1. SiO2(101) (α-cristobalite, 4.9 single silanols/nm²), reaction O-Si(SiCl3)Cl2* + OH → O-Si(SiCl3)Cl(OH)* + Cl (ligand's substitution by a radical; following O-H* + Si2Cl6 → O-Si(SiCl3)Cl2* + HCl; the grafted Si is bonded to one O of the surface; SiCl3 = trichlorosilyl), 1.63 nm² cell: r2SCAN+rVV10 newly formed Si–O bond distance in the final state 1.62 angstrom
2. (110)-oriented silicon in which every top surface atom carries one H atom, etch step (*Si)(*SiH)2Si(CH3) + H2O(g) → (*Si)(*SiH)Si(CH3)(OH) + *SiH2 (H2O breaking the Si-Si chain bond), 1.25 nm² cell: r2SCAN+rVV10 newly formed Si–O bond distance in the product state 1.69 angstrom, newly formed Si–H bond distance in the product state 1.50 angstrom
3. amorphous Si2N2O with 1.7 NH2, 3.4 OH and 3.4 NH per nm², etch step (*NH)(*O)Si(OH)2 + H2O(g) + H2O(g) → (*O)Si(OH)3 + *NH2 + H2O(g) (H2O breaking the Si-N back bond, with a second H2O as the proton's relay; once the site has reacted with 1 H2O), at the Si that starts bonded to O at 1.62, O at 1.63, O at 1.66 and N at 1.71 Å, whose 1.71 Å bond breaks, 1.18 nm² cell: r2SCAN+rVV10 (remark: its edge-sharing tetrahedra may be unusually reactive; one patch of a glass that a learned potential made; one site of one small amorphous model; the surface is metastable, as it has a lower form) newly formed Si–O bond distance in the product state 1.62 angstrom, newly formed N–H bond distance in the product state 1.02 angstrom
4. hydrogen-passivated Si0.5Ge0.5(100)-2×1 surface with a single H bonded to every dimer atom, etch step (*GeH)(*Si)2Si(OH) + H2O(g) + H2O(g) → (*Si)2Si(OH)2 + *GeH2 + H2O(g) (H2O breaking the Si-Ge dimer bond, with a second H2O as the proton's relay), at the Si that starts bonded to O at 1.66, Si at 2.35, Si at 2.36 and Ge at 2.47 Å, whose 2.47 Å bond breaks, 1.22 nm² cell: r2SCAN+rVV10 (remark: one random arrangement of the alloy) newly formed Si–O bond distance in the product state 1.65 angstrom, newly formed Ge–H bond distance in the product state 1.53 angstrom